DFT results

Formula, Symmetry, Theory, Remark, Result
TbOsGa3, "Pm-3m, no. 221", DFT-r2SCAN, -, bulk modulus 133 GPa
FePtBr6, "C2/c, no. 15", r2SCAN+U+rVV10, -, ⟨V_Bader⟩(Fe) 11.8 Å³; ⟨V_Bader⟩(Pt) 16.1 Å³; ⟨V_Bader⟩(Br) 31.6 Å³
PuRh3, "Pm-3m, no. 221", DFT-r2SCAN, -, "optical dielectric constant (real part, 633 nm) -6.1; imaginary part of the dielectric constant at a wavelength of 633 nm 31"
RbNpBr6, "C2/m, no. 12", r2SCAN+rVV10, -, m*_DOS (electrons) 3.6 m_e; conduction band effective density of states N_c at room temperature 1.7e+20 per cm³; separation between the lowest conduction band and the next one of the same spin 0.05 eV; effective mass (holes) 4.5 m_e; hole DOS effective mass 4.9 m_e; valence-band effective DOS at room temperature 2.7e+20 per cm³
RbEr(SO4)2, "P-3, no. 147", DFT-HSE06, 4f levels left out, calculated band gap 7.67 eV
La2ScMg6, P6/mmm, DFT-r2SCAN, -, magnetization M 0.00 μB/atom
Sr2AcSbO6, "P21/c, no. 14", DFT-HSE06, -, calculated band gap 4.99 eV
SrIrZn, "Imma, no. 74", DFT-r2SCAN, -, ρ × λ (worst axis) 21.4 ×10⁻¹⁶ Ω m²
Dy5NiPb3, P63/mcm, DFT-r2SCAN, -, V_zz at the Ni nucleus -2.20 ×10²¹ V/m²; EFG asymmetry parameter η at the Ni site 0.00; size of the Ni NMR quadrupolar coupling C_Q 8.60 MHz; position of the highest-frequency peak in the nickel NQR spectrum 4.30 MHz; V_zz at the Pb nucleus 29.7 ×10²¹ V/m²; EFG asymmetry parameter η at the Pb site 0.31
Pb2AsI, R-3m, r2SCAN+rVV10, -, 6s-projected local density of states at the Fermi level per eV per lead atom 0.004; 6p-projected local density of states at the Fermi level per eV per lead atom 0.033; 4s-projected local density of states at the Fermi level per eV per arsenic atom 0.013; 4p-projected local density of states at the Fermi level per eV per arsenic atom 0.034; 5p-projected local density of states at the Fermi level per eV per iodine atom 0.002
Ba2ScTaSe6, "Fm-3m, no. 225", r2SCAN+rVV10, -, dE_g/dP -25.4 meV/GPa; calculated volume deformation potential of the band gap a_V 1.68 eV; calculated hydrostatic deformation potential of the lowest direct gap (dE/d ln V) 1.68 eV; incompressibility K 66.2 GPa
CaZn5, "Pnma, no. 62", DFT-r2SCAN, -, average net Bader charge per Ca atom 1.39 e; average net Bader charge per Zn atom -0.28 e
La2YIn3Te6, "C2/m, no. 12", r2SCAN+rVV10, -, E_form -1.19 eV per atom
MgPt2Al, "P4/mmm, no. 123", DFT-r2SCAN, -, calculated electronic band gap E_g with SOC included 0.00 eV
Ba3Mn2ZrO9, "P63/mmc, no. 194", r2SCAN+U, -, T_CW -68 K
MoIr2Al8, "Immm, no. 71", DFT-r2SCAN, -, calculated electronic band gap E_g with SOC included 0.00 eV
K3TlFe2Cl9, "Cm, no. 8", r2SCAN+U+rVV10 shifted to the HSE06 gap, -, calculated onset–gap separation (E_onset − E_gap) 0.39 eV; lowest photon energy with direct absorption coefficient α_dir ≥ 10 μm⁻¹ 2.13 eV; coefficient of direct absorption for 589 nm light 8.2 per μm; limiting efficiency of a 0.5-micrometre-thick solar cell based on the direct absorption spectrum 17.8 %
Ba2AmSbO6, "R-3, no. 148", DFT-r2SCAN, -, volume per atom 15.7 Å³ per atom
TlAlSi3O8, "P-1, no. 2", r2SCAN shifted to the HSE06 gap, -, static index of refraction (electronic only) 1.64; optical dielectric constant 2.68; n(589 nm) 1.65; Δn (long-wavelength limit) 0.011; birefringence (λ = 589 nm) 0.012; V-number 50
NbNi2Zn2, "Cmmm, no. 65", DFT-r2SCAN, -, ρ × λ (worst axis) 12.7 ×10⁻¹⁶ Ω m²
Cr2S2IBr, Pmm2, r2SCAN+rVV10, -, electron effective mass along b 0.25 m_e; effective electron mass in the a direction 7.3 m_e; m_e*[001] 33 m_e
C12H10CdN2O4, "I4122, no. 98", r2SCAN+rVV10, -, E_form -0.31 eV per atom
CsPb2O4, "R3m, no. 160", DFT-HSE06, -, calculated band gap 2.75 eV
Rb4Ac3PuO8, "R-3m, no. 166", r2SCAN+U, -, E_form -2.79 eV per atom
Rb2WF6, "P-3m1, no. 164", r2SCAN+U, -, calculated E_g (direct) 2.28 eV; calculated electronic band gap E_g with SOC included 2.20 eV
RbY2CuTe4, "Cmcm, no. 63", r2SCAN+rVV10, -, calculated E_g (direct) 1.03 eV; calculated electronic band gap E_g with SOC included 0.59 eV
BaAg2Te2, "I4/mmm, no. 139", r2SCAN+rVV10, -, ab-plane effective electron mass 0.25 m_e; m_e*[001] 0.90 m_e
ErMo2SbO9, "C2/c, no. 15", DFT-r2SCAN, -, E_form -2.40 eV per atom
CsLi6IrO6, "R-3m, no. 166", DFT-r2SCAN, -, ⟨V_Bader⟩(Cs) 26.5 Å³; ⟨V_Bader⟩(Li) 2.9 Å³; ⟨V_Bader⟩(Ir) 11.8 Å³; ⟨V_Bader⟩(O) 14.8 Å³
CaAgF6, "C2/m, no. 12", DFT-r2SCAN, -, ⟨V_Bader⟩(Ag) 11.2 Å³; ⟨V_Bader⟩(Ca) 12.0 Å³; ⟨V_Bader⟩(F) 13.4 Å³
CoGa3, "Pnma, no. 62", DFT-r2SCAN, -, imaginary part of the dielectric constant due to interband transitions at 0.5 eV 51; imaginary part of the dielectric constant due to interband transitions at 0.75 eV 39; imaginary part of the dielectric constant due to interband transitions at 1 eV 20; imaginary part of the dielectric constant due to interband transitions at 1.25 eV 17; imaginary part of the dielectric constant due to interband transitions at 1.5 eV 17; imaginary part of the dielectric constant due to interband transitions at 2 eV 22
Sr2CuO2Br, R-3m, DFT-r2SCAN, -, electron effective mass m* 1.00 m_e